First-principles data

crystal  space group  case  functional  remark  result
cobalt aluminide  C2/m, monoclinic  without spin polarization  DFT-r2SCAN  -  density of states within about 0.2 eV of the Fermi level 0.714 states/eV per atom
L10 NiZn  P4/mmm, tetragonal  uniaxial [110] strain of +1%, laterally clamped  optB88-vdW  -  density of states within about 0.2 eV of the Fermi level 0.310 states/eV per atom; energy relative to the unstrained cell 0.801 meV/atom; uniaxial stress, positive in tension 2.039 GPa
CoNiGeSi  P4mm  -  LAK  doubtful  density of states within about 0.2 eV of the Fermi level 0.449 states/eV per atom
PtSeTe  P3m1, trigonal  uniaxial [1-100] strain of +2%, laterally clamped  PBE+D3(BJ)  -  density of states within about 0.2 eV of the Fermi level 0.338 states/eV per atom; mean Fermi velocity 5.321 10⁵ m/s; energy relative to the unstrained cell 4.502 meV/atom; uniaxial stress, positive in tension 3.316 GPa
Ba2MnNiO6  P4/mmm, tetragonal  -  DFT-r2SCAN  -  density of states within about 0.2 eV of the Fermi level 0.728 states/eV per atom; spin polarisation near the Fermi level -3.99 %; largest spin moment on one atom 2.763 μB
CsHfBr3  P63/mmc, hexagonal  -  DFT-PBEsol  -  density of states within about 0.2 eV of the Fermi level 0.445 states/eV per atom
selenium  C2/m, monoclinic  -  DFT-PBE  doubtful  density of states within about 0.2 eV of the Fermi level 0.173 states/eV per atom
LuNi5  P6/mmm  -  revPBE  -  density of states within about 0.2 eV of the Fermi level 1.015 states/eV per atom; spin polarisation near the Fermi level -19.59 %; largest spin moment on one atom 0.337 μB
WCrAlC  P63mc, hexagonal  -  DFT-r2SCAN  -  density of states within about 0.2 eV of the Fermi level 0.649 states/eV per atom
HfZr2AlN4  Pmm2, orthorhombic  -  MS2  -  density of states within about 0.2 eV of the Fermi level 0.248 states/eV per atom
TaN  P63/mmc  -  DFT-PBEsol  -  density of states within about 0.2 eV of the Fermi level 0.253 states/eV per atom; mean Fermi velocity 4.862 10⁵ m/s
CoTiF6  Fm-3m, cubic  -  r2SCAN+rVV10  not the ground state; doubtful: the run may have ended in a false, metastable or unconverged electronic or spin state  density of states within about 0.2 eV of the Fermi level 0.834 states/eV per atom
PtNiGeSi  P4mm, tetragonal  (010) in-plane biaxial strain of +3%  DFT-PBE  -  density of states within about 0.2 eV of the Fermi level 0.311 states/eV per atom; energy relative to the unstrained cell 10.30 meV/atom; mean in-plane stress, positive in tension 3.717 GPa
WNbO4  Cmmm, orthorhombic  -  DFT-r2SCAN  -  density of states within about 0.2 eV of the Fermi level 0.467 states/eV per atom
BaLuAl4Ge4  P2/m, monoclinic  -  PW91  -  density of states within about 0.2 eV of the Fermi level 0.229 states/eV per atom
RbTlTe2  P63/mmc, hexagonal  -  r2SCAN+SOC  doubtful  density of states within about 0.2 eV of the Fermi level 0.179 states/eV per atom
hafnium monosilicide  Cmmm, orthorhombic  lattice fixed to that of NbSi  DFT-PBE  -  density of states within about 0.2 eV of the Fermi level 0.477 states/eV per atom; mean Fermi velocity 5.228 10⁵ m/s
copper aluminum telluride  R3m, rhombohedral  -  DFT-PBE  -  density of states within about 0.2 eV of the Fermi level 0.101 states/eV per atom
Li4SnSiP4  Amm2, orthorhombic  -  DFT-PBE  -  density of states within about 0.2 eV of the Fermi level 0.218 states/eV per atom
Ni3In2Sb2  C2/m, monoclinic  -  LAK  -  density of states within about 0.2 eV of the Fermi level 0.384 states/eV per atom
La2PbSnO6  P4/mmm, tetragonal  -  DFT-r2SCAN  doubtful  density of states within about 0.2 eV of the Fermi level 0.608 states/eV per atom
rhodium aluminide  Pm-3m, cubic  lattice fixed to that of RhIn  vdW-DF-C09  -  density of states within about 0.2 eV of the Fermi level 0.438 states/eV per atom
GaGeSbTe4  I-4m2, tetragonal  -  DFT-r2SCAN  -  density of states within about 0.2 eV of the Fermi level 0.421 states/eV per atom
VSnS2Se2  P3m1, trigonal  (0001) in-plane biaxial strain of +2%  DFT (LDA)  -  density of states within about 0.2 eV of the Fermi level 0.498 states/eV per atom; spin polarisation near the Fermi level 79.90 %; largest spin moment on one atom 1.479 μB
Zr3O  P6322, hexagonal  uniaxial [11-20] strain of -1.5%, laterally clamped  DFT-PBE  -  density of states within about 0.2 eV of the Fermi level 0.698 states/eV per atom; energy relative to the unstrained cell 2.541 meV/atom; uniaxial stress, positive in tension -3.065 GPa
CoPd3Ni2Si3  I-4m2, tetragonal  under 12 GPa pressure  AM05  -  density of states within about 0.2 eV of the Fermi level 0.621 states/eV per atom
Hf2ZrTi2N5  I4/mmm  +1.5% biaxial strain in the (001) plane  DFT-PBE  -  density of states within about 0.2 eV of the Fermi level 0.418 states/eV per atom
Li2HfTa  Pmm2, orthorhombic  -  DFT-PBEsol  -  density of states within about 0.2 eV of the Fermi level 0.616 states/eV per atom; mean Fermi velocity 4.563 10⁵ m/s
indium  I-43d, cubic  (001) in-plane biaxial strain of -1%  r2SCAN+D3(BJ)  doubtful: the k-mesh, or the interpolation on it, may be too coarse  density of states within about 0.2 eV of the Fermi level 0.470 states/eV per atom
Pb2HfNbO6  P4/mmm, tetragonal  -  DFT-PBE  -  density of states within about 0.2 eV of the Fermi level 0.430 states/eV per atom
AlCu  R-3m, rhombohedral  -  DFT-PBEsol  -  density of states within about 0.2 eV of the Fermi level 0.327 states/eV per atom; mean Fermi velocity 9.364 10⁵ m/s
RuCo  R-3m, rhombohedral  -  LDA (VWN)  not the ground state  density of states within about 0.2 eV of the Fermi level 1.376 states/eV per atom; mean Fermi velocity 4.081 10⁵ m/s; spin polarisation near the Fermi level 7.06 %; largest spin moment on one atom 0.294 μB